{"compound": "In3Al2AsSb4", "space_group": "C2", "method": "mBEEF", "reciprocal of the direction-averaged inverse hole effective mass [m₀]": 0.104}
{"compound": "KNaTl2O2", "space_group": "Cm", "method": "SOGGA", "reciprocal of the direction-averaged inverse hole effective mass [m₀]": 1.564}